## intermetallic Sc3Co4Hg (R-3m)
r²SCAN results
density: 8.021 g/cc
average nearest-neighbor distance: 2.619 Å
a-axis lattice constant: 4.376 Å
cell parameter along the c axis: 21.39 Å
mean distance d_avg of the 14 nearest atoms from the Hg site: 2.852 Å